Computed values

Calculations on Ge on Se's site in cristobalite-like GeSe2 (I-42d) with HSE (remark: further charges may be stable) yield a (0/+2) transition level above the valence band of 0.60 eV, a (0/+2) transition level below the conduction band of 1.86 eV, a (-2/0) transition level above the valence band of 1.71 eV and a (-2/0) transition level below the conduction band of 0.75 eV.

Calculations on a substitutional C impurity at the N site in YWN3 (C2/c) (site (0.14, 0.5, 0.44), multiplicity 8, Wyckoff letter f) with HSE (remark: further charges may be stable) yield a (-1/+3) transition level above the valence band of 1.44 eV and a (-1/+3) transition level below the conduction band of 1.94 eV.

With HSE, we obtain for Nb on Th's site in ThOSe (P4/nmm) a (0/+1) donor level above the valence band of 0.40 eV, a (0/+1) donor level below the conduction band of 1.21 eV, a (-1/0) acceptor level above the valence band of 1.14 eV and a (-1/0) acceptor level below the conduction band of 0.47 eV.

With HSE, we obtain for interstitial H in rubidium molybdenyl iodate (Pna2_1) a (0/+1) donor level above the valence band of 2.67 eV and a (0/+1) donor level below the conduction band of 1.09 eV.

With r2SCAN with HSE06 band edges, we obtain for a vacant Er site in KErO2 (R-3m) (remark: 4f levels left out) a (-3/-2) triple acceptor level above the valence band of 2.27 eV and a (-3/-2) triple acceptor level below the conduction band of 3.37 eV.

With r2SCAN with HSE06 band edges, we obtain for a vacant F site in ordered Ga0.5Al0.5F3 (R-3) a (0/+1) donor level above the valence band of 6.52 eV, a (0/+1) donor level below the conduction band of 2.41 eV, a (-1/0) acceptor level above the valence band of 6.52 eV and a (-1/0) acceptor level below the conduction band of 2.41 eV.

With DD-RSH-CAM, we obtain for interstitial H in SrSc2F8 (C2/m) a (-1/+1) transition level above the valence band of 8.98 eV and a (-1/+1) transition level below the conduction band of 2.97 eV.

Calculations on a vacant Si site next to a substitutional Al impurity at the Si site in 3C-silicon carbide (F-43m) with HSE (remark: Al_Si–v_Si(+1) can rearrange into a lower defect; Al_Si–v_Si(0) can rearrange into a lower defect; Al_Si–v_Si can rearrange into a lower defect) yield a (0/+1) donor level above the valence band of 0.07 eV and a (0/+1) donor level below the conduction band of 2.16 eV.

Calculations on a vacant Ba site in ordered Ba0.5Ca0.5O (Pnma) with r2SCAN with HSE06 band edges (remark: further charges may be stable) yield a (-1/+2) transition level above the valence band of 0.13 eV, a (-1/+2) transition level below the conduction band of 4.14 eV, a (-2/-1) double acceptor level above the valence band of 1.03 eV and a (-2/-1) double acceptor level below the conduction band of 3.24 eV.

With HSE, we obtain for Fe on Be's site in BeSiP2 (I-42d) a (0/+1) donor level above the valence band of 0.22 eV, a (0/+1) donor level below the conduction band of 1.65 eV, a (-1/0) acceptor level above the valence band of 1.78 eV and a (-1/0) acceptor level below the conduction band of 0.09 eV.

Calculations on Ca on Ga's site next to a vacancy of Ga in wurtzite GaN (P63mc) with r²SCAN (remark: the host may rearrange around Ca_Ga–v_Ga(-1); Ca_Ga–v_Ga can rearrange into a lower defect) yield a (-3/-1) transition level above the valence band of 1.59 eV.

With DD-RSH-CAM, we obtain for N on Se's site in AgAlSiSe4 (I-4) (remark: further charges may be stable) a (-1/0) acceptor level above the valence band of 0.58 eV and a (-1/0) acceptor level below the conduction band of 2.87 eV.